DFT results

r2SCAN+rVV10 run on adsorbed NO on bare Cu(111), adsorbed as the whole molecule, 1.14 per square nanometre finished: deformation energy of the surface = 0.07 eV, deformation energy of the adsorbate = 0.14 eV, interaction energy of the deformed adsorbate and surface = -1.50 eV, nonlocal dispersion term of the adsorption energy = -0.16 eV, zero-point energy change on adsorption = 0.04 eV, highest harmonic wavenumber of the adsorbate = 1487 cm-1